Relaxed structures from a DFT study of Pt on Zn's site in MgZn3Se4 (P-43m)

They can include metastable forms and reference structures, such as a clean host or a free molecule. Learned potentials proposed many of the starting structures, and made any amorphous part.

A periodic cell (Mg6PtSe24Zn17, charge -1, atomic moments summing to 0.8 μB), relaxed in r2SCAN with forces of up to 0.11 eV/Å left:
48
Lattice="-5.7376 -5.7376 5.7376 -5.7376 5.7376 5.7376 -5.7376 0 -11.4751" pbc="T T T"
Se -7.205 -1.432 -9.979
Zn -8.61 0.06 -8.57
Se -9.981 -1.465 -7.194
Se -7.31 1.54 -7.14
Zn -8.511 -2.877 -5.792
Mg -5.75 0.083 -5.795
Mg -11.468 -5.656 -5.681
Mg -11.503 -0.076 -5.691
Zn -8.704 2.858 -5.686
Se -9.898 -4.206 -4.343
Se -7.149 -1.448 -4.298
Se -10.043 1.413 -4.223
Pt -11.473 -2.887 -2.876
Zn -2.87 -0.01 -2.869
Zn -11.475 2.862 -2.87
Zn -5.768 2.862 -2.914
Zn -8.604 -0.079 -2.846
Se -7.177 -4.264 -1.455
Se -4.261 -1.479 -1.46
Se -12.909 1.416 -1.517
Se -7.212 1.468 -1.484
Se -10.011 4.306 -1.495
Se -9.913 -1.532 -1.401
Mg -11.454 -0.072 -0.043
Mg -5.753 -0.003 -0.006
Zn -8.627 2.875 -0.033
Zn -8.54 -2.858 0.058
Se -10.014 1.463 1.44
Se -9.99 -4.272 1.471
Se -12.973 -1.468 1.457
Se -7.164 -1.453 1.529
Se -4.301 1.471 1.455
Se -7.218 4.257 1.462
Zn -14.339 0.058 2.833
Zn -5.71 -2.874 2.912
Zn -8.611 0.026 2.872
Zn -11.469 2.864 2.854
Zn -5.744 2.864 2.883
Se -10.057 -1.454 4.212
Se -7.225 -4.27 4.266
Se -7.2 1.462 4.298
Se -4.329 4.289 4.299
Zn -8.678 -2.859 5.678
Mg -11.466 -0.001 5.748
Zn -8.588 2.875 5.77
Se -7.307 -1.536 7.143
Se -10.004 1.469 7.222
Zn -8.612 -0.077 8.584

A periodic cell (Mg12PtSe48Zn35, charge +2, atomic moments summing to 1.5 μB), relaxed in r2SCAN:
96
Lattice="5.7376 11.4751 5.7376 5.7376 5.7376 -11.4751 -5.7376 11.4751 -5.7376" pbc="T T T"
Zn 2.9 17.209 -14.291
Se 4.258 12.924 -12.93
Se 1.456 15.758 -12.949
Se 4.254 24.394 -12.933
Zn 2.87 14.35 -11.48
Mg 0.022 17.232 -11.465
Zn 2.958 19.981 -11.379
Se 4.237 9.904 -10.001
Se 1.485 12.922 -10.02
Se 7.196 12.916 -9.999
Se 4.272 15.729 -10.007
Se -1.47 15.758 -10.029
Se 1.47 18.664 -9.973
Se 4.283 21.483 -9.996
Se 7.203 24.423 -10.003
Pt 5.747 8.576 -8.594
Zn 2.827 11.479 -8.559
Zn 5.735 14.337 -8.605
Zn 0.015 14.356 -8.637
Zn 2.883 17.177 -8.589
Zn 0.013 20.081 -8.568
Zn 5.741 20.054 -8.603
Zn 2.865 22.941 -8.603
Zn 5.733 25.807 -8.606
Se 4.21 7.307 -7.173
Se 7.258 9.894 -7.197
Se 1.428 10.015 -7.2
Se -1.462 12.947 -7.237
Se 4.283 12.909 -7.214
Se 1.476 15.714 -7.205
Se 7.209 15.736 -7.214
Se 4.27 18.67 -7.207
Se 1.477 21.481 -7.196
Se 7.199 21.492 -7.216
Se 4.269 24.415 -7.214
Zn -2.778 14.446 -5.837
Zn 8.522 19.998 -5.824
Mg 5.72 11.45 -5.725
Mg -0.022 11.505 -5.717
Zn 2.879 14.321 -5.737
Zn 8.606 14.355 -5.739
Mg 0.037 17.22 -5.745
Mg 5.724 17.189 -5.749
Mg 11.454 17.233 -5.743
Zn 2.872 20.069 -5.741
Mg 5.723 22.941 -5.739
Zn 2.875 25.811 -5.749
Zn 2.771 8.708 -5.639
Se 1.439 7.207 -4.258
Se -1.493 10.019 -4.268
Se 1.484 12.932 -4.262
Se 7.219 12.923 -4.291
Se -4.202 13.047 -4.288
Se -1.429 15.741 -4.267
Se 4.271 15.727 -4.271
Se 10.016 15.762 -4.261
Se 1.474 18.684 -4.258
Se 7.176 18.687 -4.266
Se 4.251 21.487 -4.269
Se 4.276 10.006 -4.233
Zn 2.88 5.756 -2.884
Zn 0.049 14.345 -2.856
Zn 5.746 14.332 -2.89
Zn -2.832 17.217 -2.921
Zn 2.867 17.201 -2.876
Zn 8.575 17.214 -2.916
Zn -0.009 20.069 -2.873
Zn 5.69 20.087 -2.867
Zn 2.847 22.949 -2.879
Zn -0.026 8.619 -2.844
Zn 2.88 11.492 -2.831
Se 1.464 4.281 -1.502
Se 4.276 7.191 -1.466
Se 1.479 9.99 -1.468
Se -1.431 12.93 -1.462
Se 4.296 12.949 -1.46
Se 1.487 15.742 -1.462
Se 7.225 15.755 -1.481
Se 4.254 18.681 -1.467
Se 1.453 21.493 -1.456
Mg 0.016 5.722 -0.01
Zn 2.871 8.581 -0.005
Mg 0.029 11.448 0.019
Mg 5.742 11.463 0.009
Zn 2.876 14.33 -0.003
Mg 0.015 17.203 0.001
Mg 5.728 17.211 -0.017
Zn 2.854 20.077 -0.006
Se 4.266 9.981 1.464
Se 1.48 12.937 1.471
Se 7.207 12.953 1.459
Se 4.269 15.748 1.455
Zn 5.731 14.349 2.833
Zn 2.872 17.207 2.849
Zn 2.873 11.453 2.85
Se 4.275 12.942 4.246

A periodic cell (Mg12PtSe48Zn35, atomic moments summing to 1.5 μB), relaxed in r2SCAN:
96
Lattice="5.7376 11.4751 5.7376 5.7376 5.7376 -11.4751 -5.7376 11.4751 -5.7376" pbc="T T T"
Zn 2.855 11.487 -14.33
Zn 0.005 14.385 -14.33
Se 4.264 12.927 -12.902
Se 1.476 15.797 -12.95
Se 4.264 24.433 -12.94
Zn 2.866 8.613 -11.46
Mg -0.01 11.495 -11.479
Zn 2.863 14.367 -11.484
Mg -0.021 17.27 -11.508
Zn 2.871 20.098 -11.5
Mg 5.741 22.976 -11.468
Mg 5.759 5.791 -11.442
Mg 5.746 11.439 -11.43
Se 1.486 12.949 -10.025
Se -1.458 15.773 -10.021
Se 4.27 15.758 -10.013
Se 1.466 18.704 -10.028
Se 4.262 21.5 -10.016
Se 7.204 24.448 -9.992
Se 4.288 9.951 -9.945
Pt 5.746 8.339 -8.609
Zn 2.867 11.461 -8.612
Zn 5.734 14.348 -8.614
Zn 0.028 14.367 -8.645
Zn 2.862 17.228 -8.626
Zn 8.616 17.221 -8.589
Zn 5.731 20.096 -8.609
Zn 2.863 22.971 -8.615
Se 7.197 9.963 -7.279
Se -1.426 12.958 -7.263
Se 1.431 10.037 -7.207
Se 4.268 12.941 -7.22
Se 1.48 15.757 -7.221
Se 7.204 15.751 -7.206
Se 4.257 18.696 -7.217
Se 10.017 18.702 -7.192
Se 1.461 21.501 -7.221
Se 7.2 21.49 -7.194
Se 4.264 24.447 -7.211
Se 4.101 7.248 -7.116
Mg 5.735 11.44 -5.782
Zn 2.873 14.341 -5.754
Zn -2.758 14.411 -5.822
Zn 2.861 20.103 -5.753
Zn 2.869 2.894 -5.734
Zn -2.873 8.623 -5.735
Zn 2.756 8.664 -5.664
Mg -0.016 11.505 -5.729
Zn 8.618 14.374 -5.724
Mg 0.034 17.247 -5.749
Mg 5.724 17.221 -5.748
Se -4.09 12.985 -4.37
Se -1.453 10.001 -4.256
Se 4.254 10.027 -4.271
Se 7.196 12.941 -4.3
Se 1.47 12.961 -4.269
Se 4.261 15.749 -4.278
Se -1.423 15.778 -4.279
Se 1.475 18.714 -4.264
Se 7.176 18.7 -4.272
Se 4.255 21.503 -4.279
Se 1.422 7.205 -4.228
Se 10.008 15.792 -4.249
Zn 0.009 2.894 -2.856
Zn 2.876 5.756 -2.875
Zn 5.731 8.622 -2.889
Zn -2.818 11.5 -2.87
Zn 2.866 11.491 -2.865
Zn 5.728 14.338 -2.885
Zn 0.024 14.373 -2.859
Zn -2.86 17.206 -2.884
Zn 2.868 17.226 -2.878
Zn 8.554 17.231 -2.86
Zn 0.006 20.109 -2.851
Zn 5.708 20.102 -2.871
Zn 2.858 22.967 -2.878
Zn -0.02 8.602 -2.82
Se 1.485 4.296 -1.472
Se 4.28 7.22 -1.476
Se 1.471 10.016 -1.463
Se -1.435 12.963 -1.462
Se 4.264 12.955 -1.465
Se 7.182 15.739 -1.469
Se 1.48 15.771 -1.457
Se 4.259 18.694 -1.466
Se 1.469 21.512 -1.453
Zn 2.873 8.611 -0.005
Mg 0.021 11.489 0.016
Mg 5.736 11.487 0.003
Zn 2.876 14.364 0.008
Mg 5.72 17.219 0.002
Se 1.475 7.213 1.466
Se 4.268 10.017 1.474
Se 1.481 12.962 1.483
Se 7.2 12.967 1.468
Se 4.262 15.762 1.487

A periodic cell (Mg12PtSe48Zn35, charge -2), relaxed in r2SCAN:
96
Lattice="5.7376 11.4751 5.7376 5.7376 5.7376 -11.4751 -5.7376 11.4751 -5.7376" pbc="T T T"
Mg 0.077 17.244 -17.116
Se 1.452 18.752 -15.664
Se 1.464 15.752 -12.963
Se 1.995 21.547 -12.477
Mg -0.042 17.266 -11.554
Mg 5.729 11.484 -11.452
Zn 2.854 14.357 -11.499
Mg 5.655 22.972 -11.519
Zn 2.927 8.578 -11.402
Zn 3.082 19.814 -11.289
Se 4.227 10.093 -10.008
Se 1.428 12.979 -10.041
Se 4.263 15.747 -10.013
Se -1.474 15.765 -10.041
Se 1.468 18.583 -9.952
Se 7.185 24.401 -10.024
Se 4.377 21.437 -9.91
Zn 8.055 11.045 -8.945
Zn 2.823 22.946 -8.696
Zn 0.028 8.608 -8.603
Zn 2.835 11.506 -8.633
Zn -0.023 14.367 -8.637
Zn 5.739 14.363 -8.598
Zn 2.865 17.154 -8.554
Zn 5.727 25.83 -8.621
Zn 2.952 5.791 -8.523
Zn 5.817 20.077 -8.509
Pt 5.997 9.663 -8.371
Se 4.344 7.317 -7.272
Se -1.445 12.916 -7.253
Se 1.481 10 -7.197
Se 4.211 13.009 -7.232
Se 1.427 15.733 -7.172
Se 7.227 15.748 -7.199
Se 4.288 18.649 -7.185
Se 1.475 21.473 -7.223
Se 4.245 24.399 -7.247
Se 7.273 21.482 -7.14
Mg 5.661 11.264 -6.088
Zn 2.919 8.526 -5.769
Mg 5.724 22.956 -5.763
Zn 2.875 25.813 -5.761
Mg 0.005 11.462 -5.748
Zn -2.89 14.206 -5.729
Zn 8.653 14.273 -5.75
Zn 2.852 14.351 -5.716
Mg -0.027 17.226 -5.707
Mg 5.759 17.188 -5.713
Zn 2.873 20.066 -5.748
Se 7.125 12.876 -4.376
Se 1.462 7.185 -4.272
Se -1.456 9.985 -4.282
Se 4.278 10.001 -4.311
Se 1.453 12.947 -4.262
Se -1.495 15.696 -4.319
Se 4.265 15.741 -4.25
Se 9.993 15.748 -4.264
Se 1.463 18.698 -4.257
Se 4.279 21.467 -4.287
Se 7.217 18.657 -4.244
Zn 2.857 5.72 -2.868
Zn 0.002 8.589 -2.882
Zn 5.749 8.617 -2.911
Zn -2.901 11.499 -2.944
Zn 2.899 11.469 -2.913
Zn -0.044 14.347 -2.852
Zn 5.794 14.308 -2.919
Zn 2.855 17.21 -2.866
Zn 2.872 22.931 -2.883
Zn 0.013 2.883 -2.843
Zn -0.015 20.081 -2.781
Se -1.513 18.662 -1.551
Se -1.474 7.211 -1.483
Se 4.288 7.206 -1.492
Se 1.515 9.988 -1.506
Se -1.381 12.818 -1.468
Se 4.275 12.951 -1.487
Se 1.449 15.745 -1.463
Se 7.212 15.733 -1.485
Se 4.276 18.672 -1.474
Se 1.483 4.259 -1.443
Se 1.491 21.504 -1.448
Zn 2.935 8.639 -0.021
Mg 0.086 11.412 0.026
Mg 5.756 11.488 -0.022
Zn 2.864 14.338 -0.011
Mg 5.743 17.192 -0.009
Zn 2.869 20.069 -0.001
Se 1.457 7.303 1.395
Se 4.318 10.028 1.469
Se 1.499 12.937 1.5
Se 7.212 12.951 1.466
Se 4.266 15.736 1.469
Zn 2.916 11.471 2.896
Zn 2.858 17.218 2.858
Se 4.314 12.929 4.305

A periodic cell (Mg12PtSe48Zn35, charge -1, atomic moments summing to 0.8 μB), relaxed in r2SCAN:
96
Lattice="5.7376 11.4751 5.7376 5.7376 5.7376 -11.4751 -5.7376 11.4751 -5.7376" pbc="T T T"
Se 1.455 18.747 -15.691
Zn -0.004 14.368 -14.354
Se 1.474 15.766 -12.971
Se 1.804 21.515 -12.741
Mg 0.007 17.299 -11.561
Zn 2.862 14.361 -11.506
Mg 5.732 11.416 -11.425
Zn 3.06 19.976 -11.368
Se 1.423 12.995 -10.052
Se -1.466 15.805 -10.07
Se 4.09 10.045 -10.047
Se 4.287 15.735 -10.026
Se 1.499 18.665 -10.006
Se 4.35 21.494 -9.945
Zn -0.019 14.396 -8.658
Zn 2.832 22.98 -8.659
Zn 2.935 5.809 -8.603
Zn -2.839 11.501 -8.613
Zn 2.791 11.515 -8.621
Zn 5.75 14.327 -8.627
Zn 2.885 17.189 -8.614
Zn 0.01 20.082 -8.634
Zn 5.789 20.072 -8.574
Pt 5.595 9.341 -8.26
Se 4.31 7.364 -7.262
Se 1.434 10.014 -7.208
Se -1.441 12.976 -7.24
Se 4.234 12.971 -7.247
Se 1.473 15.747 -7.222
Se 7.221 15.732 -7.224
Se 4.285 18.668 -7.214
Se 1.476 21.485 -7.228
Se 7.224 21.498 -7.214
Se 4.253 24.425 -7.242
Mg 5.645 11.286 -5.971
Zn 2.857 8.599 -5.751
Zn 2.87 14.342 -5.751
Mg 0.023 17.218 -5.751
Mg 5.74 17.182 -5.751
Zn 8.575 20.038 -5.765
Zn 2.883 20.085 -5.765
Mg 5.727 22.963 -5.77
Zn -2.851 8.621 -5.738
Mg -5.659 11.522 -5.685
Mg -0.017 11.486 -5.746
Zn -2.887 14.272 -5.699
Zn 8.595 14.318 -5.722
Se 7.129 12.878 -4.366
Se 1.457 7.189 -4.279
Se -1.448 9.997 -4.265
Se 4.258 9.993 -4.271
Se 1.482 12.936 -4.279
Se -1.422 15.73 -4.301
Se 4.265 15.738 -4.275
Se 10.009 15.76 -4.289
Se 1.485 18.694 -4.284
Se 7.185 18.657 -4.281
Se 4.274 21.488 -4.293
Zn 0.016 2.874 -2.863
Zn -2.844 5.745 -2.878
Zn 2.858 5.728 -2.874
Zn 0.001 8.585 -2.872
Zn -2.892 11.522 -2.942
Zn 2.883 11.469 -2.879
Zn 0.013 14.335 -2.875
Zn 5.778 14.323 -2.921
Zn -2.77 17.203 -2.874
Zn 2.871 17.215 -2.881
Zn 0.039 20.113 -2.865
Zn 5.736 20.081 -2.885
Se 1.482 4.258 -1.457
Se 4.287 7.195 -1.488
Se 1.502 9.971 -1.476
Se -1.395 12.884 -1.479
Se 4.29 12.948 -1.486
Se 1.484 15.741 -1.473
Se 7.228 15.763 -1.514
Se -1.413 18.717 -1.465
Se 4.27 18.679 -1.48
Se 1.499 21.508 -1.473
Se -1.447 7.19 -1.448
Zn 2.886 8.57 0
Mg 0.056 11.437 -0.003
Mg 5.752 11.478 -0.013
Zn 2.885 14.332 -0.011
Zn 8.613 14.366 -0.033
Mg 0.028 17.217 0.001
Mg 5.746 17.198 -0.027
Se 7.221 12.958 1.45
Se 1.497 7.168 1.483
Se 4.288 10 1.453
Se 1.497 12.932 1.471
Se 4.281 15.739 1.458
Se 1.486 18.695 1.471
Zn 2.904 11.465 2.874
Se 4.297 12.929 4.273

A periodic cell (Mg12PtSe48Zn35, charge +1, atomic moments summing to 2.2 μB), relaxed in r2SCAN:
96
Lattice="5.7376 11.4751 5.7376 5.7376 5.7376 -11.4751 -5.7376 11.4751 -5.7376" pbc="T T T"
Zn 2.904 17.198 -14.304
Se 4.269 12.939 -12.938
Se 1.466 15.745 -12.948
Zn 2.871 14.349 -11.474
Mg 0.025 17.203 -11.458
Zn 2.907 20.051 -11.438
Se 4.252 10.006 -9.993
Se 1.47 12.944 -10.006
Se -1.474 15.749 -10.009
Se 4.269 15.749 -10.013
Se 1.468 18.689 -10.001
Se 4.273 21.491 -10.003
Se 7.205 24.419 -10.004
Pt 5.743 8.596 -8.592
Zn 2.842 11.511 -8.561
Zn -0.002 14.353 -8.604
Zn 5.737 14.36 -8.611
Zn 2.872 17.207 -8.61
Zn 0 20.079 -8.589
Zn 5.734 20.071 -8.607
Zn 2.86 22.949 -8.608
Zn 5.73 25.808 -8.607
Se 4.232 7.205 -7.198
Se 1.459 10.011 -7.201
Se 7.241 10.011 -7.207
Se -1.476 12.947 -7.207
Se 4.277 12.957 -7.206
Se 1.471 15.745 -7.211
Se 7.204 15.752 -7.208
Se 4.264 18.682 -7.211
Se 1.469 21.482 -7.207
Se 7.206 21.486 -7.205
Se 4.265 24.414 -7.207
Zn -2.83 14.404 -5.767
Zn 8.578 20.051 -5.763
Zn 2.84 8.65 -5.699
Mg -0.005 11.488 -5.73
Mg 5.712 11.487 -5.728
Zn 2.866 14.348 -5.736
Zn 8.593 14.347 -5.748
Mg 0.016 17.222 -5.745
Mg 5.727 17.212 -5.745
Mg 11.451 17.21 -5.748
Zn 2.865 20.077 -5.742
Mg 5.731 22.948 -5.734
Zn 2.867 25.812 -5.737
Se 1.465 7.208 -4.268
Se -1.475 10.011 -4.271
Se 4.275 10.009 -4.258
Se 1.474 12.946 -4.27
Se 7.204 12.941 -4.279
Se -4.231 12.957 -4.275
Se 4.268 15.744 -4.271
Se 10.004 15.741 -4.273
Se -1.448 15.754 -4.265
Se 1.469 18.686 -4.267
Se 7.193 18.686 -4.269
Se 4.258 21.483 -4.268
Zn 2.872 5.744 -2.866
Zn -0.003 8.615 -2.863
Zn 2.867 11.483 -2.864
Zn 0.021 14.346 -2.865
Zn 5.73 14.34 -2.878
Zn -2.825 17.249 -2.902
Zn 2.863 17.209 -2.875
Zn 8.571 17.182 -2.907
Zn -0.001 20.089 -2.88
Zn 5.716 20.084 -2.866
Zn 2.857 22.95 -2.875
Se 1.463 4.275 -1.475
Se 4.267 7.204 -1.463
Se 1.47 10.01 -1.473
Se 4.274 12.944 -1.471
Se -1.452 12.95 -1.462
Se 1.474 15.745 -1.47
Se 7.205 15.742 -1.469
Se -1.461 18.687 -1.462
Se 4.261 18.681 -1.47
Se 1.464 21.488 -1.463
Mg 0.029 5.757 -0.005
Zn 2.872 8.615 -0.009
Mg 0.013 11.473 0.006
Mg 5.737 11.473 -0.003
Zn 2.869 14.339 -0.009
Mg 0.01 17.211 -0.001
Mg 5.731 17.214 -0.004
Zn 2.862 20.076 -0.005
Se 1.475 7.218 1.472
Se 4.267 10.009 1.466
Se 1.471 12.949 1.467
Se 7.201 12.946 1.465
Se 4.267 15.744 1.462
Zn 2.863 11.47 2.859
Zn 5.732 14.346 2.855
Zn 2.871 17.207 2.862
Se 4.267 12.947 4.264

A periodic cell (Mg12PtSe48Zn35, atomic moments summing to 1.5 μB), relaxed in r2SCAN:
96
Lattice="5.7376 11.4751 5.7376 5.7376 5.7376 -11.4751 -5.7376 11.4751 -5.7376" pbc="T T T"
Mg 0.026 17.242 -17.163
Zn 2.862 11.476 -14.337
Zn 2.868 22.941 -14.339
Se 4.277 12.931 -12.93
Se 1.468 15.737 -12.937
Se 4.266 24.422 -12.941
Zn 2.865 14.341 -11.476
Mg -0.005 17.256 -11.522
Zn 2.869 20.071 -11.5
Mg 5.734 22.959 -11.467
Mg 5.724 11.462 -11.428
Se 4.102 10.114 -9.988
Se 7.209 12.948 -9.996
Se 1.41 12.993 -10.02
Se 4.266 15.748 -10.011
Se -1.485 15.784 -10.038
Se 1.46 18.687 -10.019
Se 4.249 21.486 -10.022
Se 7.203 24.426 -10
Pt 5.738 8.616 -8.885
Zn 2.754 11.556 -8.569
Zn 5.728 14.349 -8.609
Zn -0.033 14.393 -8.623
Zn 2.859 17.219 -8.618
Zn 8.627 17.233 -8.567
Zn 5.719 20.09 -8.62
Zn 2.852 22.958 -8.622
Zn 5.725 25.828 -8.614
Se 4.278 7.269 -7.275
Se 7.193 9.945 -7.265
Se 1.426 10.016 -7.194
Se -1.463 12.954 -7.22
Se 4.251 12.956 -7.206
Se 1.459 15.757 -7.211
Se 7.2 15.754 -7.206
Se 4.256 18.688 -7.217
Se 10.021 18.708 -7.158
Se 1.453 21.491 -7.216
Se 7.178 21.495 -7.219
Se 4.247 24.43 -7.218
Zn 2.864 8.62 -5.766
Mg 5.725 11.44 -5.79
Zn 2.854 20.088 -5.753
Mg -0.021 11.488 -5.72
Zn -2.821 14.341 -5.713
Zn 2.856 14.349 -5.738
Zn 8.597 14.35 -5.743
Mg 0.009 17.228 -5.731
Mg 5.722 17.219 -5.745
Zn 8.556 20.097 -5.734
Mg 5.713 22.963 -5.747
Se 1.493 7.19 -4.28
Se -1.425 9.953 -4.265
Se 4.261 10.01 -4.282
Se 7.186 12.928 -4.306
Se 1.464 12.95 -4.265
Se 4.257 15.749 -4.275
Se -1.441 15.754 -4.251
Se 9.998 15.754 -4.274
Se 1.467 18.699 -4.262
Se 7.175 18.691 -4.268
Se 4.25 21.492 -4.278
Se -4.097 12.844 -4.222
Zn 0.03 8.565 -2.86
Zn 5.727 8.609 -2.883
Zn 2.865 11.476 -2.873
Zn 5.734 14.34 -2.894
Zn 2.863 17.22 -2.874
Zn 8.596 17.232 -2.883
Zn 0.007 20.102 -2.851
Zn 5.705 20.091 -2.868
Zn 2.858 22.961 -2.875
Zn 0.007 2.89 -2.838
Zn 2.863 5.73 -2.849
Zn -2.755 11.388 -2.801
Zn 0.025 14.357 -2.845
Se 4.271 7.211 -1.464
Se 1.483 9.996 -1.464
Se 4.27 12.949 -1.475
Se 7.2 15.75 -1.489
Se 1.483 15.758 -1.45
Se 4.262 18.678 -1.465
Se 1.477 4.267 -1.42
Se -1.417 12.934 -1.438
Se 1.47 21.502 -1.449
Zn 2.884 8.613 0.015
Mg 0.046 11.468 0.034
Mg 5.733 11.484 0.003
Zn 2.887 14.353 0.009
Zn 8.587 14.352 -0.006
Mg 5.738 17.209 -0.003
Zn 2.864 20.077 -0.001
Se 4.274 10.024 1.489
Se 1.494 12.959 1.491
Se 7.194 12.962 1.475
Se 4.28 15.753 1.485

A periodic cell (Mg12PtSe48Zn35, charge -2), relaxed in r2SCAN:
96
Lattice="5.7376 11.4751 5.7376 5.7376 5.7376 -11.4751 -5.7376 11.4751 -5.7376" pbc="T T T"
Zn 2.845 11.485 -14.323
Zn 2.862 22.917 -14.274
Se 1.574 15.662 -13
Mg 0.171 17.499 -11.981
Zn 2.909 14.301 -11.484
Zn 2.878 20.193 -11.535
Zn 2.887 8.723 -11.415
Mg 5.724 11.412 -11.408
Mg -0.027 11.502 -11.442
Mg 5.573 6.043 -10.942
Se -1.324 15.897 -10.173
Se 1.493 18.706 -10.1
Se 1.486 12.958 -10.019
Se 4.296 15.746 -10.022
Se 7.238 18.694 -9.959
Se 4.29 21.517 -9.993
Se 4.325 9.946 -9.939
Zn 2.931 11.447 -8.692
Zn 0.004 14.436 -8.728
Zn 2.866 17.24 -8.676
Zn 0.026 20.068 -8.676
Pt 5.761 7.559 -8.621
Zn -0.025 8.63 -8.6
Zn 5.764 14.327 -8.632
Zn 5.735 20.106 -8.6
Zn 2.86 22.972 -8.612
Zn 5.723 25.809 -8.597
Zn -2.937 11.502 -8.5
Zn 8.652 17.237 -8.533
Se 7.198 9.941 -7.296
Se -1.419 13.032 -7.281
Se 3.9 7.164 -7.152
Se 1.411 10.099 -7.246
Se 4.288 12.947 -7.228
Se 7.206 15.744 -7.201
Se 1.489 15.777 -7.244
Se 4.242 18.707 -7.227
Se 1.461 21.492 -7.222
Se 7.167 21.514 -7.19
Se 4.24 24.432 -7.179
Se 10.015 18.71 -7.112
Mg 5.798 11.412 -5.84
Mg -0.026 11.552 -5.759
Zn 2.883 14.352 -5.779
Zn -2.735 14.491 -5.795
Mg 5.709 17.225 -5.765
Zn 2.91 2.96 -5.693
Mg -0.044 5.757 -5.712
Zn -2.916 8.712 -5.728
Zn 2.754 8.723 -5.73
Zn 8.59 14.308 -5.733
Mg 0.077 17.282 -5.747
Zn 2.873 20.127 -5.727
Se -3.855 12.917 -4.366
Se 1.463 7.209 -4.266
Se -1.363 9.972 -4.282
Se 4.282 10.026 -4.303
Se 7.156 12.915 -4.279
Se 1.484 12.97 -4.279
Se -1.362 15.838 -4.257
Se 4.257 15.754 -4.274
Se 7.136 18.717 -4.311
Se 9.896 15.674 -4.206
Se 1.487 18.755 -4.224
Se 4.221 21.534 -4.226
Zn 2.952 5.733 -2.961
Zn 2.874 11.459 -2.896
Zn 5.695 14.308 -2.865
Zn 0.03 14.363 -2.856
Zn 2.885 17.248 -2.856
Zn 8.443 17.171 -2.878
Zn 0.015 2.858 -2.797
Zn 0.022 8.563 -2.845
Zn -2.733 11.44 -2.849
Zn 0.046 20.182 -2.764
Se 1.513 4.326 -1.496
Se -1.431 7.161 -1.456
Se 4.306 7.228 -1.492
Se 1.495 9.998 -1.463
Se 4.237 12.92 -1.451
Se -1.445 18.709 -1.466
Se -1.387 12.963 -1.422
Se 7.096 15.692 -1.429
Se 1.5 15.766 -1.444
Se 4.239 18.729 -1.436
Se 1.349 21.64 -1.297
Zn 2.912 8.611 0.017
Mg 0.061 11.481 0.025
Mg 5.766 11.498 0.018
Zn 2.889 14.36 0.034
Mg 0.008 17.239 0.002
Se 1.51 7.196 1.463
Se 4.296 10.036 1.5
Se 7.224 12.986 1.489
Se 4.267 15.745 1.521
Se 1.476 18.7 1.465

A periodic cell (Mg6PtSe24Zn17, charge -2), relaxed in r2SCAN with forces of up to 0.13 eV/Å left:
48
Lattice="-5.7376 -5.7376 5.7376 -5.7376 5.7376 5.7376 -5.7376 0 -11.4751" pbc="T T T"
Mg -5.833 0.129 -11.241
Zn -8.252 0.225 -8.783
Se -7.683 1.403 -6.77
Mg -5.61 0.207 -6.125
Zn -8.611 -2.755 -5.71
Mg -11.477 -0.114 -5.672
Zn -8.848 3.1 -5.569
Se -7.045 -1.391 -4.37
Se -9.846 -4.319 -4.261
Se -12.928 -1.546 -4.175
Se -10.065 1.444 -4.178
Zn -8.557 -0.099 -2.878
Zn -14.304 -0.047 -2.877
Zn -2.849 -0.006 -2.878
Zn -5.694 2.804 -2.928
Pt -11.761 -4.039 -2.754
Zn -11.508 2.802 -2.78
Se -9.973 -1.552 -1.557
Se -7.138 -4.246 -1.46
Se -4.24 -1.503 -1.488
Se -7.134 1.422 -1.49
Se -9.899 4.19 -1.498
Se -12.971 1.445 -1.39
Mg -11.376 -0.077 -0.099
Zn -8.586 -2.784 -0.039
Mg -5.679 -0.025 0.012
Zn -8.54 2.814 -0.012
Se -9.943 -4.289 1.407
Se -9.968 1.431 1.437
Se -12.863 -1.462 1.471
Se -7.146 -1.485 1.488
Se -4.259 1.495 1.458
Se -7.176 4.236 1.481
Zn -8.577 -0.024 2.848
Zn -11.47 2.875 2.787
Zn -14.24 -0.015 2.877
Zn -5.696 2.856 2.936
Zn -5.7 -2.891 2.957
Se -10.018 -1.47 4.226
Se -4.238 -1.445 4.22
Se -7.246 -4.261 4.308
Se -7.176 1.405 4.279
Mg -11.461 -0.019 5.734
Zn -8.623 2.779 5.714
Zn -8.598 -2.761 5.774
Se -10.021 1.434 7.223
Se -7.221 4.127 7.19
Se -10.147 -1.328 10.063
